compound & symmetry & functional & remark & energy of mixing from Cs2GeCl3Br and Rb2GeCl3Br in the I4mm structure [meV/atom] \\
\hline
CsRbGeCl₃Br & Amm2, no. 38 & DFT-PBEsol & doubtful: the cell and its end members may not have kept one structure & 1.494 \\